Relaxed structures from a DFT study of these cases:
- a 2-atom Bi cluster on Rh(111)
- a single Bi adatom on Rh(111)
- a 3-atom Bi cluster on Rh(111)
- a 4-atom Bi cluster on Rh(111)
- a 5-atom Bi cluster on Rh(111)
- a 6-atom Bi cluster on Rh(111)

They can include metastable forms and reference structures, such as a clean host or a free molecule. Learned potentials proposed many of the starting structures, and made any amorphous part.

A slab (Bi3Rh64), relaxed in RPBE with the first 32 atoms held:
67
Lattice="10.9002 0 0 5.4501 9.4399 0 0 0 25.5347" pbc="T T F"
Rh 1.362 0.787 2.035
Rh 4.088 0.787 2.035
Rh 6.812 0.787 2.035
Rh 9.538 0.787 2.035
Rh 2.725 3.147 2.035
Rh 5.45 3.147 2.035
Rh 8.175 3.147 2.035
Rh 10.9 3.147 2.035
Rh 4.088 5.506 2.035
Rh 6.812 5.506 2.035
Rh 9.538 5.506 2.035
Rh 12.262 5.506 2.035
Rh 5.45 7.866 2.035
Rh 8.175 7.866 2.035
Rh 10.9 7.866 2.035
Rh 13.625 7.866 2.035
Rh 2.725 1.573 4.259
Rh 5.45 1.573 4.259
Rh 8.175 1.573 4.259
Rh 10.9 1.573 4.259
Rh 4.088 3.933 4.259
Rh 6.812 3.933 4.259
Rh 9.538 3.933 4.259
Rh 12.262 3.933 4.259
Rh 5.45 6.293 4.259
Rh 8.175 6.293 4.259
Rh 10.9 6.293 4.259
Rh 13.625 6.293 4.259
Rh 6.812 8.653 4.259
Rh 9.538 8.653 4.259
Rh 12.262 8.653 4.259
Rh 14.988 8.653 4.259
Rh 2.735 0.009 6.449
Rh 10.898 -0.001 6.446
Rh 9.536 2.349 6.444
Rh 1.372 2.355 6.443
Rh 6.801 2.362 6.436
Rh 8.165 4.722 6.442
Rh 10.913 4.727 6.439
Rh 9.53 7.083 6.429
Rh 5.455 0.006 6.463
Rh 4.093 2.354 6.46
Rh 2.733 4.721 6.453
Rh 5.438 4.717 6.458
Rh 4.089 7.07 6.464
Rh 6.808 7.078 6.451
Rh 12.271 7.09 6.47
Rh 13.612 9.43 6.47
Rh 1.357 0.782 8.631
Rh 9.563 0.82 8.639
Rh 10.896 3.15 8.625
Rh 8.186 3.153 8.626
Rh 6.839 5.502 8.642
Rh 9.538 5.503 8.619
Rh 12.239 5.477 8.644
Rh 8.181 7.863 8.63
Rh 4.075 0.75 8.722
Rh 6.845 0.823 8.671
Rh 2.677 3.163 8.681
Rh 5.502 3.169 8.686
Rh 4.085 5.474 8.687
Rh 10.866 7.827 8.671
Rh 5.501 7.9 8.676
Rh 13.622 7.874 8.769
Bi 4.083 2.43 10.852
Bi 4.289 7.009 10.884
Bi 12.041 8.761 10.884

A slab (Bi4Rh64), relaxed in PBEsol with the first 32 atoms held:
68
Lattice="10.692 0 0 5.346 9.2596 0 0 0 25.047" pbc="T T F"
Rh 1.336 0.772 1.996
Rh 4.01 0.772 1.996
Rh 6.682 0.772 1.996
Rh 9.356 0.772 1.996
Rh 2.673 3.087 1.996
Rh 5.346 3.087 1.996
Rh 8.019 3.087 1.996
Rh 10.692 3.087 1.996
Rh 4.01 5.401 1.996
Rh 6.682 5.401 1.996
Rh 9.356 5.401 1.996
Rh 12.028 5.401 1.996
Rh 5.346 7.716 1.996
Rh 8.019 7.716 1.996
Rh 10.692 7.716 1.996
Rh 13.365 7.716 1.996
Rh 2.673 1.543 4.178
Rh 5.346 1.543 4.178
Rh 8.019 1.543 4.178
Rh 10.692 1.543 4.178
Rh 4.01 3.858 4.178
Rh 6.682 3.858 4.178
Rh 9.356 3.858 4.178
Rh 12.028 3.858 4.178
Rh 5.346 6.173 4.178
Rh 8.019 6.173 4.178
Rh 10.692 6.173 4.178
Rh 13.365 6.173 4.178
Rh 6.682 8.488 4.178
Rh 9.356 8.488 4.178
Rh 12.028 8.488 4.178
Rh 14.702 8.488 4.178
Rh 0.005 0.001 6.343
Rh 4.001 2.326 6.332
Rh 6.699 2.326 6.317
Rh 9.362 2.321 6.348
Rh 2.676 4.627 6.335
Rh 5.346 4.639 6.342
Rh 8.009 4.636 6.345
Rh 10.687 4.638 6.341
Rh 4.023 6.948 6.32
Rh 6.674 6.946 6.35
Rh 9.353 6.935 6.325
Rh 12.029 6.941 6.327
Rh 8.02 9.254 6.32
Rh 10.69 9.254 6.323
Rh 13.364 9.252 6.313
Rh 12.024 2.314 6.355
Rh 1.382 0.775 8.511
Rh 4.023 0.767 8.47
Rh 6.685 0.762 8.457
Rh 9.307 0.764 8.504
Rh 5.362 3.018 8.482
Rh 2.701 3.083 8.5
Rh 8.003 3.078 8.485
Rh 3.968 5.438 8.5
Rh 9.327 5.416 8.508
Rh 12.065 5.432 8.511
Rh 5.308 7.732 8.536
Rh 8.074 7.743 8.488
Rh 10.703 7.734 8.473
Rh 13.361 7.726 8.467
Rh 10.697 3.083 8.576
Rh 6.689 5.389 8.617
Bi 10.661 1.347 10.689
Bi 5.043 4.407 10.676
Bi 10.705 4.82 10.683
Bi 6.778 7.215 10.707

A slab (Bi4Rh64), relaxed in PBEsol with the first 32 atoms held:
68
Lattice="10.692 0 0 5.346 9.2596 0 0 0 25.047" pbc="T T F"
Rh 1.336 0.772 1.996
Rh 4.01 0.772 1.996
Rh 6.682 0.772 1.996
Rh 9.356 0.772 1.996
Rh 2.673 3.087 1.996
Rh 5.346 3.087 1.996
Rh 8.019 3.087 1.996
Rh 10.692 3.087 1.996
Rh 4.01 5.401 1.996
Rh 6.682 5.401 1.996
Rh 9.356 5.401 1.996
Rh 12.028 5.401 1.996
Rh 5.346 7.716 1.996
Rh 8.019 7.716 1.996
Rh 10.692 7.716 1.996
Rh 13.365 7.716 1.996
Rh 2.673 1.543 4.178
Rh 5.346 1.543 4.178
Rh 8.019 1.543 4.178
Rh 10.692 1.543 4.178
Rh 4.01 3.858 4.178
Rh 6.682 3.858 4.178
Rh 9.356 3.858 4.178
Rh 12.028 3.858 4.178
Rh 5.346 6.173 4.178
Rh 8.019 6.173 4.178
Rh 10.692 6.173 4.178
Rh 13.365 6.173 4.178
Rh 6.682 8.488 4.178
Rh 9.356 8.488 4.178
Rh 12.028 8.488 4.178
Rh 14.702 8.488 4.178
Rh 2.675 0.004 6.333
Rh 1.338 2.313 6.325
Rh 4.01 2.312 6.324
Rh 6.691 2.312 6.331
Rh 9.349 2.317 6.332
Rh 2.677 4.628 6.319
Rh 5.336 4.627 6.322
Rh 8.027 4.635 6.345
Rh 10.698 4.63 6.324
Rh 6.686 6.947 6.347
Rh 12.022 6.957 6.347
Rh 14.693 6.96 6.344
Rh 5.35 9.246 6.323
Rh 10.693 9.251 6.322
Rh 13.358 9.257 6.345
Rh 9.355 6.948 6.354
Rh 1.303 0.796 8.505
Rh 4.049 0.805 8.503
Rh 6.642 0.806 8.507
Rh 9.408 0.795 8.484
Rh 2.68 3.093 8.472
Rh 5.341 3.099 8.472
Rh 8.02 3.08 8.505
Rh 10.697 3.085 8.474
Rh 12.046 5.342 8.489
Rh 4.019 5.393 8.469
Rh 6.643 5.38 8.507
Rh 9.382 5.375 8.519
Rh 5.33 7.709 8.484
Rh 10.679 7.742 8.507
Rh 8.01 7.712 8.571
Rh 13.383 7.703 8.629
Bi 2.684 0.201 10.674
Bi 8.064 0.342 10.682
Bi 7.992 6.007 10.692
Bi 11.772 6.724 10.699

A slab (Bi4Rh64), relaxed in PBEsol with the first 32 atoms held:
68
Lattice="10.692 0 0 5.346 9.2596 0 0 0 25.047" pbc="T T F"
Rh 1.336 0.772 1.996
Rh 4.01 0.772 1.996
Rh 6.682 0.772 1.996
Rh 9.356 0.772 1.996
Rh 2.673 3.087 1.996
Rh 5.346 3.087 1.996
Rh 8.019 3.087 1.996
Rh 10.692 3.087 1.996
Rh 4.01 5.401 1.996
Rh 6.682 5.401 1.996
Rh 9.356 5.401 1.996
Rh 12.028 5.401 1.996
Rh 5.346 7.716 1.996
Rh 8.019 7.716 1.996
Rh 10.692 7.716 1.996
Rh 13.365 7.716 1.996
Rh 2.673 1.543 4.178
Rh 5.346 1.543 4.178
Rh 8.019 1.543 4.178
Rh 10.692 1.543 4.178
Rh 4.01 3.858 4.178
Rh 6.682 3.858 4.178
Rh 9.356 3.858 4.178
Rh 12.028 3.858 4.178
Rh 5.346 6.173 4.178
Rh 8.019 6.173 4.178
Rh 10.692 6.173 4.178
Rh 13.365 6.173 4.178
Rh 6.682 8.488 4.178
Rh 9.356 8.488 4.178
Rh 12.028 8.488 4.178
Rh 14.702 8.488 4.178
Rh 0.011 0 6.305
Rh 5.337 0.001 6.304
Rh 8.02 0 6.313
Rh 4.013 2.314 6.324
Rh 6.678 2.324 6.304
Rh 9.361 2.324 6.305
Rh 12.026 2.313 6.324
Rh 5.365 4.641 6.346
Rh 10.675 4.641 6.347
Rh 13.366 4.634 6.324
Rh 4.015 6.937 6.305
Rh 12.024 6.937 6.305
Rh 8.02 9.239 6.347
Rh 8.02 4.649 6.359
Rh 6.7 6.936 6.359
Rh 9.34 6.936 6.359
Rh 8.019 2.999 8.432
Rh 5.271 7.76 8.432
Rh 10.77 7.762 8.432
Rh 1.333 0.794 8.476
Rh 4.015 0.795 8.474
Rh 6.684 0.772 8.456
Rh 9.356 0.772 8.454
Rh 2.674 3.087 8.464
Rh 5.33 3.073 8.475
Rh 10.71 3.072 8.476
Rh 3.989 5.394 8.475
Rh 12.051 5.394 8.475
Rh 13.366 7.718 8.456
Rh 6.647 5.381 8.659
Rh 9.394 5.38 8.657
Rh 8.022 7.76 8.658
Bi 8.023 4.191 10.76
Bi 6.307 7.171 10.76
Bi 9.74 7.157 10.76
Bi 8.011 6.176 13.111

A slab (Bi4Rh64), relaxed in PBEsol with the first 32 atoms held:
68
Lattice="10.692 0 0 5.346 9.2596 0 0 0 25.047" pbc="T T F"
Rh 1.336 0.772 1.996
Rh 4.01 0.772 1.996
Rh 6.682 0.772 1.996
Rh 9.356 0.772 1.996
Rh 2.673 3.087 1.996
Rh 5.346 3.087 1.996
Rh 8.019 3.087 1.996
Rh 10.692 3.087 1.996
Rh 4.01 5.401 1.996
Rh 6.682 5.401 1.996
Rh 9.356 5.401 1.996
Rh 12.028 5.401 1.996
Rh 5.346 7.716 1.996
Rh 8.019 7.716 1.996
Rh 10.692 7.716 1.996
Rh 13.365 7.716 1.996
Rh 2.673 1.543 4.178
Rh 5.346 1.543 4.178
Rh 8.019 1.543 4.178
Rh 10.692 1.543 4.178
Rh 4.01 3.858 4.178
Rh 6.682 3.858 4.178
Rh 9.356 3.858 4.178
Rh 12.028 3.858 4.178
Rh 5.346 6.173 4.178
Rh 8.019 6.173 4.178
Rh 10.692 6.173 4.178
Rh 13.365 6.173 4.178
Rh 6.682 8.488 4.178
Rh 9.356 8.488 4.178
Rh 12.028 8.488 4.178
Rh 14.702 8.488 4.178
Rh 0.002 -0.001 6.293
Rh 2.672 -0.001 6.293
Rh 5.358 0.01 6.334
Rh 8.009 0.01 6.334
Rh 4.024 2.32 6.334
Rh 9.343 2.32 6.334
Rh 12.029 2.323 6.328
Rh 2.681 4.626 6.318
Rh 5.35 4.616 6.334
Rh 8.017 4.616 6.333
Rh 10.687 4.627 6.319
Rh 6.683 6.947 6.292
Rh 9.363 6.941 6.328
Rh 14.695 6.941 6.328
Rh 12.03 6.953 6.318
Rh 6.684 2.315 6.415
Rh 3.944 0.734 8.423
Rh 9.424 0.733 8.424
Rh 6.685 5.479 8.423
Rh 5.354 7.72 8.45
Rh 1.338 0.765 8.45
Rh 2.657 3.101 8.482
Rh 10.71 3.101 8.483
Rh 3.991 5.41 8.484
Rh 9.377 5.409 8.482
Rh 12.03 5.402 8.46
Rh 8.014 7.721 8.45
Rh 10.697 7.696 8.483
Rh 13.363 7.695 8.483
Rh 6.685 0.737 8.675
Rh 5.316 3.104 8.674
Rh 8.05 3.106 8.676
Bi 4.957 1.311 10.769
Bi 8.417 1.322 10.769
Bi 6.671 4.314 10.769
Bi 6.688 2.316 13.096

A slab (Bi4Rh64, net moment 2.9 μB), relaxed in r2SCAN+rVV10 with the first 32 atoms held:
68
Lattice="10.7147 0 0 5.3573 9.2792 0 0 0 25.1" pbc="T T F"
Rh 1.339 0.774 2
Rh 4.019 0.774 2
Rh 6.696 0.774 2
Rh 9.376 0.774 2
Rh 2.679 3.093 2
Rh 5.357 3.093 2
Rh 8.036 3.093 2
Rh 10.715 3.093 2
Rh 4.019 5.412 2
Rh 6.696 5.412 2
Rh 9.376 5.412 2
Rh 12.054 5.412 2
Rh 5.357 7.732 2
Rh 8.036 7.732 2
Rh 10.715 7.732 2
Rh 13.393 7.732 2
Rh 2.679 1.546 4.187
Rh 5.357 1.546 4.187
Rh 8.036 1.546 4.187
Rh 10.715 1.546 4.187
Rh 4.019 3.866 4.187
Rh 6.696 3.866 4.187
Rh 9.376 3.866 4.187
Rh 12.054 3.866 4.187
Rh 5.357 6.186 4.187
Rh 8.036 6.186 4.187
Rh 10.715 6.186 4.187
Rh 13.393 6.186 4.187
Rh 6.696 8.506 4.187
Rh 9.376 8.506 4.187
Rh 12.054 8.506 4.187
Rh 14.733 8.506 4.187
Rh 4.007 2.33 6.347
Rh 6.714 2.331 6.33
Rh 2.681 4.635 6.346
Rh 9.371 6.948 6.336
Rh 4.032 6.962 6.333
Rh 12.054 6.956 6.343
Rh 8.034 9.273 6.333
Rh 10.712 9.273 6.341
Rh 13.392 9.27 6.328
Rh 0.005 0 6.357
Rh 9.382 2.325 6.364
Rh 12.047 2.319 6.372
Rh 5.356 4.648 6.356
Rh 8.025 4.643 6.358
Rh 10.709 4.648 6.357
Rh 6.687 6.959 6.364
Rh 1.379 0.778 8.537
Rh 4.027 0.768 8.494
Rh 6.699 0.764 8.485
Rh 9.328 0.762 8.53
Rh 5.371 3.023 8.505
Rh 2.701 3.089 8.518
Rh 8.018 3.085 8.503
Rh 3.977 5.445 8.527
Rh 9.345 5.429 8.53
Rh 12.092 5.443 8.534
Rh 10.725 7.75 8.497
Rh 13.392 7.739 8.491
Rh 8.09 7.758 8.51
Rh 10.717 3.096 8.61
Rh 6.7 5.397 8.648
Rh 5.323 7.744 8.563
Bi 10.674 1.357 10.713
Bi 5.046 4.401 10.702
Bi 10.727 4.856 10.706
Bi 6.803 7.22 10.73

A slab (Bi4Rh64), relaxed in RPBE with the first 32 atoms held:
68
Lattice="10.9002 0 0 5.4501 9.4399 0 0 0 25.5347" pbc="T T F"
Rh 1.362 0.787 2.035
Rh 4.088 0.787 2.035
Rh 6.812 0.787 2.035
Rh 9.538 0.787 2.035
Rh 2.725 3.147 2.035
Rh 5.45 3.147 2.035
Rh 8.175 3.147 2.035
Rh 10.9 3.147 2.035
Rh 4.088 5.506 2.035
Rh 6.812 5.506 2.035
Rh 9.538 5.506 2.035
Rh 12.262 5.506 2.035
Rh 5.45 7.866 2.035
Rh 8.175 7.866 2.035
Rh 10.9 7.866 2.035
Rh 13.625 7.866 2.035
Rh 2.725 1.573 4.259
Rh 5.45 1.573 4.259
Rh 8.175 1.573 4.259
Rh 10.9 1.573 4.259
Rh 4.088 3.933 4.259
Rh 6.812 3.933 4.259
Rh 9.538 3.933 4.259
Rh 12.262 3.933 4.259
Rh 5.45 6.293 4.259
Rh 8.175 6.293 4.259
Rh 10.9 6.293 4.259
Rh 13.625 6.293 4.259
Rh 6.812 8.653 4.259
Rh 9.538 8.653 4.259
Rh 12.262 8.653 4.259
Rh 14.988 8.653 4.259
Rh 4.077 2.372 6.449
Rh 6.829 2.372 6.434
Rh 4.103 7.081 6.44
Rh 9.533 7.068 6.444
Rh 12.262 7.074 6.445
Rh 8.172 9.432 6.439
Rh 10.898 9.433 6.44
Rh 13.626 9.43 6.43
Rh 9.546 2.366 6.469
Rh 12.255 2.358 6.479
Rh 2.728 4.716 6.454
Rh 5.449 4.73 6.463
Rh 8.164 4.726 6.466
Rh 10.894 4.728 6.464
Rh 6.803 7.08 6.471
Rh 5.456 9.438 6.465
Rh 4.098 0.781 8.626
Rh 6.814 0.777 8.616
Rh 5.465 3.074 8.649
Rh 8.155 3.138 8.639
Rh 10.911 7.886 8.63
Rh 13.623 7.875 8.625
Rh 1.404 0.793 8.684
Rh 9.486 0.777 8.671
Rh 2.752 3.142 8.655
Rh 4.044 5.54 8.674
Rh 9.509 5.521 8.679
Rh 12.301 5.539 8.678
Rh 5.413 7.879 8.711
Rh 8.231 7.893 8.655
Rh 10.903 3.145 8.763
Rh 6.819 5.49 8.798
Bi 10.851 1.373 10.892
Bi 5.14 4.481 10.88
Bi 10.92 4.935 10.885
Bi 6.919 7.346 10.911

A slab (Bi4Rh64, net moment 0.9 μB), relaxed in r2SCAN+rVV10 with the first 32 atoms held:
68
Lattice="10.7147 0 0 5.3573 9.2792 0 0 0 25.1" pbc="T T F"
Rh 1.339 0.774 2
Rh 4.019 0.774 2
Rh 6.696 0.774 2
Rh 9.376 0.774 2
Rh 2.679 3.093 2
Rh 5.357 3.093 2
Rh 8.036 3.093 2
Rh 10.715 3.093 2
Rh 4.019 5.412 2
Rh 6.696 5.412 2
Rh 9.376 5.412 2
Rh 12.054 5.412 2
Rh 5.357 7.732 2
Rh 8.036 7.732 2
Rh 10.715 7.732 2
Rh 13.393 7.732 2
Rh 2.679 1.546 4.187
Rh 5.357 1.546 4.187
Rh 8.036 1.546 4.187
Rh 10.715 1.546 4.187
Rh 4.019 3.866 4.187
Rh 6.696 3.866 4.187
Rh 9.376 3.866 4.187
Rh 12.054 3.866 4.187
Rh 5.357 6.186 4.187
Rh 8.036 6.186 4.187
Rh 10.715 6.186 4.187
Rh 13.393 6.186 4.187
Rh 6.696 8.506 4.187
Rh 9.376 8.506 4.187
Rh 12.054 8.506 4.187
Rh 14.733 8.506 4.187
Rh 0.01 -0.001 6.32
Rh 5.347 0 6.319
Rh 8.036 0 6.329
Rh 4.021 2.318 6.345
Rh 6.691 2.329 6.319
Rh 9.38 2.329 6.32
Rh 12.051 2.318 6.345
Rh 13.393 4.643 6.345
Rh 4.023 6.95 6.319
Rh 12.048 6.95 6.32
Rh 5.376 4.65 6.362
Rh 10.696 4.65 6.362
Rh 8.036 4.66 6.378
Rh 6.715 6.949 6.378
Rh 9.357 6.949 6.378
Rh 8.036 9.258 6.362
Rh 1.336 0.794 8.5
Rh 4.022 0.794 8.5
Rh 6.697 0.773 8.482
Rh 9.375 0.773 8.482
Rh 8.036 3.005 8.452
Rh 2.679 3.093 8.499
Rh 5.341 3.079 8.5
Rh 10.731 3.079 8.5
Rh 3.998 5.405 8.5
Rh 12.074 5.405 8.5
Rh 13.393 7.733 8.482
Rh 5.282 7.776 8.452
Rh 10.79 7.776 8.452
Rh 6.661 5.392 8.703
Rh 9.41 5.392 8.702
Rh 8.037 7.773 8.703
Bi 8.035 4.185 10.787
Bi 6.305 7.19 10.786
Bi 9.771 7.182 10.787
Bi 8.032 6.187 13.136

A slab (Bi4Rh64), relaxed in RPBE with the first 32 atoms held:
68
Lattice="10.9002 0 0 5.4501 9.4399 0 0 0 25.5347" pbc="T T F"
Rh 1.362 0.787 2.035
Rh 4.088 0.787 2.035
Rh 6.812 0.787 2.035
Rh 9.538 0.787 2.035
Rh 2.725 3.147 2.035
Rh 5.45 3.147 2.035
Rh 8.175 3.147 2.035
Rh 10.9 3.147 2.035
Rh 4.088 5.506 2.035
Rh 6.812 5.506 2.035
Rh 9.538 5.506 2.035
Rh 12.262 5.506 2.035
Rh 5.45 7.866 2.035
Rh 8.175 7.866 2.035
Rh 10.9 7.866 2.035
Rh 13.625 7.866 2.035
Rh 2.725 1.573 4.259
Rh 5.45 1.573 4.259
Rh 8.175 1.573 4.259
Rh 10.9 1.573 4.259
Rh 4.088 3.933 4.259
Rh 6.812 3.933 4.259
Rh 9.538 3.933 4.259
Rh 12.262 3.933 4.259
Rh 5.45 6.293 4.259
Rh 8.175 6.293 4.259
Rh 10.9 6.293 4.259
Rh 13.625 6.293 4.259
Rh 6.812 8.653 4.259
Rh 9.538 8.653 4.259
Rh 12.262 8.653 4.259
Rh 14.988 8.653 4.259
Rh 8.175 0 6.428
Rh 4.091 2.358 6.441
Rh 6.809 2.37 6.421
Rh 9.541 2.37 6.422
Rh 12.259 2.358 6.441
Rh 13.625 4.723 6.441
Rh 4.095 7.071 6.421
Rh 12.255 7.071 6.422
Rh 5.461 9.438 6.422
Rh 10.889 9.438 6.421
Rh 5.472 4.732 6.465
Rh 8.175 4.741 6.482
Rh 10.878 4.732 6.466
Rh 6.831 7.069 6.482
Rh 9.519 7.069 6.482
Rh 8.175 9.414 6.465
Rh 1.358 0.809 8.632
Rh 4.092 0.81 8.632
Rh 6.813 0.786 8.612
Rh 9.537 0.786 8.613
Rh 2.725 3.146 8.623
Rh 5.432 3.132 8.632
Rh 8.175 3.057 8.596
Rh 10.918 3.131 8.632
Rh 4.066 5.499 8.632
Rh 12.285 5.498 8.632
Rh 5.372 7.911 8.596
Rh 10.978 7.912 8.596
Rh 13.625 7.867 8.612
Rh 6.773 5.484 8.851
Rh 9.577 5.484 8.85
Rh 8.176 7.912 8.851
Bi 8.174 4.276 10.981
Bi 6.43 7.306 10.98
Bi 9.925 7.298 10.981
Bi 8.171 6.295 13.383

A slab (Bi5Rh64), relaxed in PBEsol with the first 32 atoms held:
69
Lattice="10.692 0 0 5.346 9.2596 0 0 0 25.047" pbc="T T F"
Rh 1.336 0.772 1.996
Rh 4.01 0.772 1.996
Rh 6.682 0.772 1.996
Rh 9.356 0.772 1.996
Rh 2.673 3.087 1.996
Rh 5.346 3.087 1.996
Rh 8.019 3.087 1.996
Rh 10.692 3.087 1.996
Rh 4.01 5.401 1.996
Rh 6.682 5.401 1.996
Rh 9.356 5.401 1.996
Rh 12.028 5.401 1.996
Rh 5.346 7.716 1.996
Rh 8.019 7.716 1.996
Rh 10.692 7.716 1.996
Rh 13.365 7.716 1.996
Rh 2.673 1.543 4.178
Rh 5.346 1.543 4.178
Rh 8.019 1.543 4.178
Rh 10.692 1.543 4.178
Rh 4.01 3.858 4.178
Rh 6.682 3.858 4.178
Rh 9.356 3.858 4.178
Rh 12.028 3.858 4.178
Rh 5.346 6.173 4.178
Rh 8.019 6.173 4.178
Rh 10.692 6.173 4.178
Rh 13.365 6.173 4.178
Rh 6.682 8.488 4.178
Rh 9.356 8.488 4.178
Rh 12.028 8.488 4.178
Rh 14.702 8.488 4.178
Rh 2.665 0.004 6.325
Rh 5.359 0.009 6.326
Rh 1.349 2.314 6.342
Rh 4.003 2.32 6.345
Rh 6.678 2.316 6.346
Rh 9.368 2.321 6.309
Rh 2.688 4.636 6.338
Rh 5.353 4.623 6.349
Rh 8.008 4.627 6.339
Rh 10.682 4.628 6.315
Rh 4.012 6.945 6.348
Rh 6.685 6.947 6.341
Rh 9.356 6.941 6.319
Rh 12.026 6.94 6.316
Rh 5.346 9.257 6.348
Rh 13.363 9.256 6.341
Rh 4.016 0.719 8.472
Rh 1.338 0.795 8.497
Rh 6.679 0.752 8.516
Rh 9.366 0.818 8.492
Rh 8.065 3.07 8.485
Rh 10.68 3.087 8.462
Rh 4.029 5.411 8.502
Rh 9.372 5.405 8.477
Rh 11.964 5.422 8.479
Rh 8.064 7.733 8.484
Rh 10.689 7.716 8.464
Rh 13.325 7.702 8.512
Rh 2.63 3.108 8.601
Rh 5.344 3.075 8.572
Rh 6.688 5.402 8.58
Rh 5.331 7.736 8.57
Bi 3.919 2.026 10.727
Bi 6.867 3.708 10.726
Bi 13.298 5.072 10.697
Bi 6.851 7.112 10.722
Bi 14.497 8.65 10.692

A slab (Bi5Rh64), relaxed in PBEsol with the first 32 atoms held:
69
Lattice="10.692 0 0 5.346 9.2596 0 0 0 25.047" pbc="T T F"
Rh 1.336 0.772 1.996
Rh 4.01 0.772 1.996
Rh 6.682 0.772 1.996
Rh 9.356 0.772 1.996
Rh 2.673 3.087 1.996
Rh 5.346 3.087 1.996
Rh 8.019 3.087 1.996
Rh 10.692 3.087 1.996
Rh 4.01 5.401 1.996
Rh 6.682 5.401 1.996
Rh 9.356 5.401 1.996
Rh 12.028 5.401 1.996
Rh 5.346 7.716 1.996
Rh 8.019 7.716 1.996
Rh 10.692 7.716 1.996
Rh 13.365 7.716 1.996
Rh 2.673 1.543 4.178
Rh 5.346 1.543 4.178
Rh 8.019 1.543 4.178
Rh 10.692 1.543 4.178
Rh 4.01 3.858 4.178
Rh 6.682 3.858 4.178
Rh 9.356 3.858 4.178
Rh 12.028 3.858 4.178
Rh 5.346 6.173 4.178
Rh 8.019 6.173 4.178
Rh 10.692 6.173 4.178
Rh 13.365 6.173 4.178
Rh 6.682 8.488 4.178
Rh 9.356 8.488 4.178
Rh 12.028 8.488 4.178
Rh 14.702 8.488 4.178
Rh 2.674 0.003 6.324
Rh 5.361 0.008 6.333
Rh 10.679 0.007 6.333
Rh 1.336 2.307 6.303
Rh 4.012 2.307 6.303
Rh 5.344 4.632 6.317
Rh 8.02 4.609 6.343
Rh 10.695 4.633 6.316
Rh 13.366 4.641 6.319
Rh 6.687 6.931 6.301
Rh 9.352 6.931 6.3
Rh 12.036 6.958 6.331
Rh 14.696 6.958 6.332
Rh 8.02 0.013 6.408
Rh 6.694 2.309 6.353
Rh 9.347 2.308 6.353
Rh 5.271 3.121 8.44
Rh 10.77 3.121 8.439
Rh 5.418 7.692 8.434
Rh 10.624 7.692 8.433
Rh 1.372 0.777 8.475
Rh 3.978 0.777 8.475
Rh 2.675 3.095 8.454
Rh 4.003 5.4 8.481
Rh 6.686 5.41 8.473
Rh 9.356 5.411 8.471
Rh 12.038 5.4 8.479
Rh 8.021 7.706 8.452
Rh 8.022 3.122 8.611
Rh 13.366 7.689 8.624
Rh 6.647 0.768 8.663
Rh 9.395 0.765 8.663
Bi 6.374 2.59 10.76
Bi 9.674 2.575 10.759
Bi 11.702 8.223 10.765
Bi 15.025 8.208 10.765
Bi 8.021 0.76 12.736

A slab (Bi5Rh64, net moment 3.4 μB), relaxed in r2SCAN+rVV10 with the first 32 atoms held:
69
Lattice="10.7147 0 0 5.3573 9.2792 0 0 0 25.1" pbc="T T F"
Rh 1.339 0.774 2
Rh 4.019 0.774 2
Rh 6.696 0.774 2
Rh 9.376 0.774 2
Rh 2.679 3.093 2
Rh 5.357 3.093 2
Rh 8.036 3.093 2
Rh 10.715 3.093 2
Rh 4.019 5.412 2
Rh 6.696 5.412 2
Rh 9.376 5.412 2
Rh 12.054 5.412 2
Rh 5.357 7.732 2
Rh 8.036 7.732 2
Rh 10.715 7.732 2
Rh 13.393 7.732 2
Rh 2.679 1.546 4.187
Rh 5.357 1.546 4.187
Rh 8.036 1.546 4.187
Rh 10.715 1.546 4.187
Rh 4.019 3.866 4.187
Rh 6.696 3.866 4.187
Rh 9.376 3.866 4.187
Rh 12.054 3.866 4.187
Rh 5.357 6.186 4.187
Rh 8.036 6.186 4.187
Rh 10.715 6.186 4.187
Rh 13.393 6.186 4.187
Rh 6.696 8.506 4.187
Rh 9.376 8.506 4.187
Rh 12.054 8.506 4.187
Rh 14.733 8.506 4.187
Rh 2.668 0.004 6.333
Rh 5.371 0.008 6.337
Rh 9.387 2.326 6.321
Rh 10.703 4.636 6.327
Rh 9.375 6.953 6.33
Rh 12.052 6.955 6.331
Rh 1.351 2.319 6.357
Rh 4.012 2.325 6.362
Rh 6.69 2.323 6.358
Rh 2.694 4.646 6.352
Rh 5.362 4.633 6.366
Rh 8.021 4.637 6.355
Rh 4.021 6.957 6.364
Rh 6.697 6.96 6.36
Rh 5.356 9.275 6.365
Rh 13.392 9.274 6.354
Rh 4.022 0.719 8.492
Rh 1.339 0.796 8.513
Rh 6.69 0.753 8.528
Rh 9.384 0.822 8.512
Rh 8.08 3.075 8.506
Rh 10.701 3.093 8.483
Rh 4.032 5.419 8.529
Rh 9.391 5.417 8.496
Rh 11.985 5.433 8.5
Rh 8.079 7.75 8.505
Rh 10.71 7.732 8.488
Rh 13.352 7.719 8.54
Rh 2.636 3.112 8.634
Rh 5.352 3.079 8.609
Rh 6.699 5.414 8.619
Rh 5.338 7.751 8.61
Bi 13.303 5.075 10.719
Bi 6.883 7.139 10.748
Bi 14.515 8.693 10.715
Bi 3.916 2.007 10.753
Bi 6.895 3.705 10.752
